r²SCAN gives CdSnZn2O4 (P2/m) an onset of the high-absorption region (α ≥ 10/μm) of 1.742 eV, a reflectance at 589 nm of 27.01 %, a refractive index at a wavelength of 589 nm of 2.937, an extinction coefficient at 589 nm of 0.771, a refractive index at a wavelength of 193 nm of 1.782 and an extinction coefficient at 193 nm of 1.065.